Simulation summary

crystal & symmetry & case & theory & remark & result \\
\hline
fluorine-functionalized amorphous Al2O3 at a coverage of 7.2 F/nm² & - & inhibitor layer of (dimethylamino)trimethylsilane (bound by SiMe3(NMe2) → SiMe3(NMe2)*), slab cell with a surface area of 1.11 nm² & optB88-vdW//r2SCAN+rVV10 & r2SCAN+rVV10 missed its lab check on layers' densities and losses; one more molecule would fit; one patch of a glass that a learned potential made; the slab has a lower form & saturated surface coverage, with filling stopped when sites run out or the energy gain per further molecule is more than 0.5 eV below that of the first 0.9 molecules per nm² \\
a-InGaZnO4 obtained at a quenching rate of 3 K ps⁻¹ & - & Ga atom (bonded to 4 O; 2.33 Å from the defect) at interstitial H (charge -1; as a hydroxyl; nearest metals Zn at 2.3 Å, Ga at 2.3 Å, In at 2.5 Å, Ga at 2.8 Å and In at 2.8 Å) & HSE06 on r2SCAN geometries & such values missed their lab check; a learned potential made the glass; it may ionize in a larger cell; metals trap two of the electrons, and in HSE06 such forms are almost never as stable as charge +1; the sign means little, as η is near 1 & C_Q (e²qQ/h) of ⁷¹Ga 11.9 MHz \\
monoclinic ZrO2 & - & magnesium replacing zirconium, charge -1, spin 1/2, about C1 symmetry, nucleus: Zr with 7 O at 2.05 to 2.25 Å, 2.25 Å from the atom with the most spin & DD-PBE0 on HSE06 geometries & this charge is never the stable one; the isotropic part lacks core polarization & ⁹¹Zr dipolar hyperfine term T (A∥ = a_iso + 2T) 0.53 MHz \\
SiH3SiH2/Ru(0001) with 2.5 acac nm⁻² preadsorbed & - & 1.59 nm² cell, acac: acetylacetonate & optB88-vdW//rev-vdW-DF2 & the same calculation in rev-vdW-DF2 missed its lab check on clean surfaces; an adsorbate has partly split & ΔE_form (ref. SiH4(g) and H2(g)) -3.37 eV \\
TiAl3 & I4/mmm & Pd migration by the vacancy mechanism, on Al's site, paired with a vacancy of Al & optB86b-vdW on r2SCAN geometries & not checked against measurements; the host rearranges differently round the pair and the lone vacancy & solute–vacancy binding enthalpy at 0 K (positive when the pair is bound) 0.40 eV \\
elementary step Ti(NH3)Cl4* → Ti(NH3)Cl3* + Cl* at the N/Ti-terminated (100) surface of TiN & - & - & optB88-vdW//rev-vdW-DF2 & this method puts whole depositions too far uphill & ΔE of reaction with adsorbates at infinite separation 0.76 eV \\
BH2Cl on Co(0001) & - & - & rev-vdW-DF2 & - & shortest B–Co bond length between adsorbate and surface 2.04 Å; shortest H–Co bond length between adsorbate and surface 1.71 Å; shortest Cl–Co bond length between adsorbate and surface 2.40 Å; length of the B–H bond in the adsorbed state 1.29 Å; length of the B–Cl bond in the adsorbed state 1.86 Å \\
amorphous HfO2 surface bearing 6.7 OH groups per nm² & - & bis(cyclopentadienyl)dimethylhafnium adsorbed on a full inhibitor layer of acetylacetone (enol) (bound by Hacac + OH* → C5H7O2* + H2O; 3.3 per nm²), less one molecule per cell,, slab cell with a surface area of 1.19 nm² & r2SCAN+rVV10 & one patch of a glass that a learned potential made & smallest adsorbate–inhibitor H–H separation 2.17 Å; vertical distance of the precursor's Hf above the undisturbed layer's highest heavy atom 2.2 Å; net QTAIM (Bader) charge of the adsorbed species 0.00 e \\
aqueous conversion of [Ga(H2NSO3)(H2O)5]²⁺ (octahedral, singlet, ligand bound by 1 sulfuryl O) to [Ga(H2NSO3)(H2O)5]²⁺ (octahedral, singlet, ligand bound by 1 amide N) & - & ligand, in any protonation state: sulfamate & LC-ωPBE-D3(BJ)/SMD//B3LYP-D4 with no outer waters & not checked against measurements & change in standard Gibbs free energy at 25 °C 5.4 kJ mol⁻¹ \\
dissociative electron attachment to gas-phase PtCl2 yielding Cl⁻ and PtCl & - & - & CCSD(T)//ωB97X-D3(BJ) & not checked against measurements & reaction threshold energy from thermochemistry at 0 K 0.03 eV \\
WP2 & No. 36 & geometry optimized at the r²SCAN level, axis convention a < c < b & PBEsol + Boltzmann transport with a constant mean free path & the same calculation in r2SCAN missed its lab check; so anisotropic that a polycrystal's value can lie far from the mean & apparent carrier concentration from the magnitude of the mean Hall coefficient at 295 K 0.948 ×10²² cm⁻³; 295 K Hall mobility per nm of MFP 1.66 cm²/Vs \\
a-In–Ga–Zn–O with cation ratio In:Ga:Zn = 4:2:3 & - & O atom (bonded to 1 In, 1 Ga and 1 Zn; 3.42 Å from the defect) at interstitial H (charge +1; as a hydroxyl; nearest metals Zn at 2.3 Å, Zn at 2.6 Å, Zn at 2.7 Å, In at 2.8 Å and In at 2.8 Å) & HSE06 on r2SCAN geometries & such values missed their lab check; a learned potential made the glass & ¹⁷O C_Q 5.15 MHz \\
m-phase (P21/c) HfO2 containing 6.25 at.% Sr on a cation basis and compensating V_O on 3.12% of the O sites, with Sr successively filling adjacent cation planes parallel to (001) of the polar phase & - & Hf30Sr2O62 cell at its equilibrium lattice parameters & r2SCAN+rVV10 & - & monoclinic angle 100 deg; volume per cation site 34.68 Å³ \\
Os3(CO)12 sublimation & - & 4 formula units per primitive cell of the P21/c molecular crystal & rev-vdW-DF2 & this method missed its lab check on differences between like compounds; probably too high, as the crystal has no thermal expansion or disorder & ΔS_sub(298 K, 1 bar) 263 J/(mol K) \\
reaction CH3C(O)OOH + Si(OH)(GeH3)3 → CH3COOH + Si(OH)(GeH3)2(OGeH3) in aqueous solution & - & 1 mol dm⁻³ in pure water, undissociated forms, no explicit solvent & LC-ωPBE-D3(BJ)/SMD//B3LYP-D4 & checked against only a few measurements & ΔG at 25 °C -443.6 kJ mol⁻¹ \\
Si30C10O55H30 supercell representing OSG (SiCOH) with 1 terminal methyl per 3 Si & - & reaction Si-O + NH3 → Si-NH2 + H-O of one molecule with one Si-O bond, at one 1.63 Å bond in a bridge with Si–O–Si angle 151°, chosen for an energetically low product, nearest neighbours 3 O and 1 C for the attacked Si and 2 Si for the leaving O & PBE0-D3(BJ) on r2SCAN+rVV10 geometries & barely checked against measurements; the glass is a bond-switching model; probably about 0.2 eV too low, to judge by coupled cluster on molecules & transition state energy E_TS (referenced to the free gas and pristine glass) 1.15 eV; barrier to reaction from the molecule's energetically most favourable state beside the bond 1.35 eV \\